Simulation summary

Task: estimate the r2SCAN meta-GGA result for Ca2IrRhO6 (space group C2/m).
Answer: mean distance from Ir to its 6 nearest neighbours 2.006 Å and mean distance from Rh to its 6 nearest neighbours 2.027 Å